{"formula": "beta-OsP4", "case": "point defect S_P (site 4 of 6), substitution level 1/36", "xc": "SCAN", "total magnetization of the cell [μ_B]": 1, "max. atomic spin moment m_s [μ_B]": 0.271}
{"formula": "trigonal Ga2In2SSe3", "sg": "P3m1, No. 156", "case": "point defect V_Ga[0] (site 1 of 2), supercell of 32 atoms", "xc": "r2SCAN+D3(BJ)", "total magnetization of the cell [μ_B]": 1, "max. atomic spin moment m_s [μ_B]": 0.100}
{"formula": "cubic F6HfMn", "sg": "Fm-3m, No. 225", "case": "point defect V_F[0], supercell of 32 atoms", "xc": "r2SCAN+rVV10", "total magnetization of the cell [μ_B]": 19, "max. atomic spin moment m_s [μ_B]": 4.449}
{"formula": "gahnite (Al2O4Zn)", "case": "point defect Ag_Al, dopant: Ag, 6.25%", "xc": "r2SCAN+D4", "total magnetization of the cell [μ_B]": 2, "max. atomic spin moment m_s [μ_B]": 0.772}